1. Ba2NbO7Y (Cm): r²SCAN net moment 0.00 μB per atom
2. BaO2Rb2 (P-3m1): r2SCAN+rVV10 net moment 0.00 μB per atom
3. potassium zirconate (Cmcm): r2SCAN+rVV10 net moment 0.00 μB per atom
4. RbAuB4N4 (Pmm2): r2SCAN+rVV10 net moment 0.00 μB per atom
5. BaGaLa (Cmcm): GGA-PBE net moment 0.00 μB per atom
6. ScNi3H (Pm-3m): r²SCAN net moment 0.00 μB per atom
7. Cl3CsCu2 (Cmcm): r2SCAN+rVV10 net moment 0.00 μB per atom
8. potassium bismuthate (Pn-3): r²SCAN net moment 0.00 μB per atom
9. Ac2BiTe (I41/amd): r²SCAN net moment 0.00 μB per atom
10. double perovskite Ba2ErO6Sb: r²SCAN (remark: 4f moments left out) net moment 0.00 μB per atom
11. tripotassium hexahydridoaluminate (P21/c): r²SCAN net moment 0.00 μB per atom
12. Lu3Pd8Zr4 (I4/mmm): r²SCAN net moment 0.00 μB per atom
13. Mo6SbS8 (R-3): r²SCAN net moment 0.00 μB per atom
14. CsY2CuS4 (Cmcm): r²SCAN net moment 0.00 μB per atom
15. C15 Os2Th: GGA-PBE net moment 0.00 μB per atom
16. Bi2CaCeO6 (Pm): r²SCAN net moment 0.00 μB per atom
17. O8PbSi2Zr (Pmma): r²SCAN net moment 0.00 μB per atom
18. B4LaN5 (Pmn21): r2SCAN+rVV10 net moment 0.00 μB per atom
19. gamma-magnesium orthogermanate: r²SCAN net moment 0.00 μB per atom
20. Si(BO3)Cl (Cc): r2SCAN+rVV10 net moment 0.00 μB per atom
21. Ni3Pd2Sb6 (P3m1): r²SCAN net moment 0.00 μB per atom
22. Cd3S4Zn (I-42m): HSE06+D3 net moment 0.00 μB per atom
23. CaSi3Th (Cmmm): r2SCAN+rVV10 net moment 0.00 μB per atom
24. PbBi2Nb2O9 (I4/mmm): r2SCAN+rVV10 net moment 0.00 μB per atom